DFT results

Formula & Symmetry & Method & Enthalpy of formation [eV per atom] \\
\hline
NaSrFe$_{2}$Cl$_{8}$ & C2/m, #12 & r²SCAN+U+rVV10 & -1.6 \\